Calculated properties

tetragonal Ti₈Nb₂CrSb₅ [I422, no. 97] by r²SCAN → shear modulus G 63.4 GPa, elastic modulus (E) 162 GPa, Poisson ratio (ν) 0.28, density 6.96 g/cm³, bulk modulus of elasticity 122 GPa, universal anisotropy index (5G_V/G_R + K_V/K_R − 6) 0.37
monoclinic C₈H₇ClN₂ [C2/c, no. 15] by r2SCAN+rVV10 → electron effective mass 5.60 m_e
RbPbCrCl6 [P312] by r2SCAN+U+rVV10 → splitting between the top valence band and the next same-spin band 0.06 eV
orthorhombic Ta₃Mo₂Mn [Cmmm, no. 65] by r²SCAN → average interband ε₂ between 800 and 2500 nm 33
monoclinic GaAlSe₃ [Cc, no. 9] by r2SCAN+rVV10 → average atomic basin volume of gallium from Bader analysis 14.6 Å^3, average atomic basin volume of aluminum from Bader analysis 6.4 Å^3, average atomic basin volume of selenium from Bader analysis 34.1 Å^3
orthorhombic In₅S₅Br [Pmn2₁, no. 31] by r²SCAN → bulk modulus 37 GPa
Mg4Co [Ibam] by r²SCAN → 44 component of the elastic stiffness tensor in Voigt notation 9.0 GPa, 55 component of the elastic stiffness tensor in Voigt notation 32.5 GPa, 66 component of the elastic stiffness tensor in Voigt notation 10.6 GPa
trigonal SrScPuO₆ [P3̄1c, no. 163] by r²SCAN → ΔH_f -3.0 eV/atom
MgRh6Ge4 [P-6m2] by r²SCAN → PDOS(E_F) of rhodium 4d orbitals per eV per atom of Rh 0.54, PDOS(E_F) of germanium 4s orbitals per eV per atom of Ge 0.049, PDOS(E_F) of germanium 4p orbitals per eV per atom of Ge 0.14
triclinic C₁₄H₉Fe₂O₇PS₂ [P1̄, no. 2] by r2SCAN+rVV10 → H–C nearest-neighbor distance 1.08 Å, C–O nearest-neighbor distance 1.14 Å, NN C–C separation 1.39 Å, P–O nearest-neighbor distance 1.49 Å, Fe–C nearest-neighbor distance 1.76 Å, C–S nearest-neighbor distance 1.81 Å
monoclinic MgNb₂Rh₃Sb₃ [Cc, no. 9] by r²SCAN → bandgap (r2SCAN, SOC not included) 0.89 eV
Cu3AlSe4 [I-42m] by r²SCAN → average interband ε₂ between 800 and 2500 nm 12
triclinic C₁₂H₄₄N₄O₁₆P₄ [P1̄, no. 2] by r2SCAN+rVV10 → E above hull 100 meV per atom, atomisation energy per atom 4.19 eV/atom, density 1.61 g/cm³
monoclinic Rb₂TlYCl₆ [P2₁/c, no. 14] by HSE06 → calculated min. direct gap 5.30 eV, calculated band gap with SOC 4.91 eV, calculated minimum direct band gap with spin-orbit coupling 4.93 eV
monoclinic Y₂Mg₂Cu₃ [C2/m, no. 12] by r²SCAN → n(Y 4d) per atom summed over filled states 2.4, DOS-weighted average of E − E_F over occupied Y 4d states -1.64 eV, n(Cu 3d) per atom summed over filled states 9.8, DOS-weighted average of E − E_F over occupied Cu 3d states -3.24 eV
YHfZr2N4 [R3m] by r²SCAN → PDOS(E_F) of yttrium 4d orbitals per eV per atom of Y 0.29, PDOS(E_F) of hafnium 5d orbitals per eV per atom of Hf 0.39, PDOS(E_F) of zirconium 4d orbitals per eV per atom of Zr 0.58, PDOS(E_F) of nitrogen 2p orbitals per eV per atom of N 0.092
tetragonal CaHg₂CdF₈ [I4̄m2, no. 119] by r²SCAN → in-plane (ab) electron effective mass 0.46 m_e, electron effective mass along c 0.47 m_e
ZnAl2Se4 [I-42m] by r2SCAN+SOC → valence-band Δ_SO 0.35 eV, magnitude of the valence-band spin splitting 0.00 meV, SOC-induced conduction-band spin splitting 0.00 meV, SOC-induced spin-splitting parameter α (conduction band) 0.05 eV Å
orthorhombic PdCuAg₂ [Pmma, no. 51] by r²SCAN → unscreened plasma frequency 6.82 eV, root mean square (RMS) electron velocity on the Fermi surface 9.95 ×10⁵ m/s, interconnect figure of merit ρλ 10.9 ×10⁻¹⁶ Ω m², lowest free-carrier plasma energy 6.55 eV, maximum plasma energy ħω_p 7.21 eV, product of bulk resistivity and mean free path (ρ_0λ) along the optimal axis 10.1 ×10⁻¹⁶ Ω m²
triclinic Cs₄PdGe₂O₇ [P1̄, no. 2] by r²SCAN → average QTAIM charge of Cs 0.86 e, average QTAIM charge of Pd 0.75 e, average QTAIM charge of Ge 2.38 e, average QTAIM charge of O -1.28 e
cubic La₃Bi₅O₁₂ [I4̄3m, no. 217] by r²SCAN → n(La 5d) per atom summed over filled states 1.1, centroid of the occupied La 5d PDOS (E_VBM = 0) -2.35 eV, n(La 4f) per atom summed over filled states 0.2, centroid of the occupied La 4f PDOS (E_VBM = 0) -1.44 eV, n(Bi 6s) per atom summed over filled states 1.6, centroid of the occupied Bi 6s PDOS (E_VBM = 0) -8.01 eV
Fe2MnGa [I4/mmm] by r²SCAN → unscreened plasma frequency 2.48 eV, root mean square (RMS) electron velocity on the Fermi surface 1.82 ×10⁵ m/s, interconnect figure of merit ρλ 16.6 ×10⁻¹⁶ Ω m², lowest free-carrier plasma energy 1.98 eV, maximum plasma energy ħω_p 2.69 eV, product of bulk resistivity and mean free path (ρ_0λ) along the optimal axis 13.8 ×10⁻¹⁶ Ω m²
orthorhombic TiRh [Cmcm, no. 63] by r²SCAN → imaginary part of the interband dielectric function at 0.5 eV 53, imaginary part of the interband dielectric function at 0.75 eV 49, imaginary part of the interband dielectric function at 1 eV 41, imaginary part of the interband dielectric function at 1.25 eV 43, imaginary part of the interband dielectric function at 1.5 eV 32, imaginary part of the interband dielectric function at 2 eV 23
Sc3TaCo4 [Pmmm] by r²SCAN → average QTAIM charge of Sc 1.45 e, average QTAIM charge of Ta 0.88 e, average QTAIM charge of Co -1.31 e